Computed values

* MgP2O6 (magnesium metaphosphate) in #15: r²SCAN dE_g/dP 70.2 meV/GPa, theoretical band gap volume deformation potential -6.01 eV, theoretical derivative of the smallest direct gap with respect to ln V -6.01 eV, B 85.6 GPa
* Mo2C in P-31m: r²SCAN ρ × λ (worst axis) 10.0 ×10⁻¹⁶ Ω m²
* K4IrO5 in #79: r²SCAN mean atomic volume 17 Å³/atom
* Na3NiPd2O6 in #12: r²SCAN+U magnetization M 0.0 Bohr magnetons per atom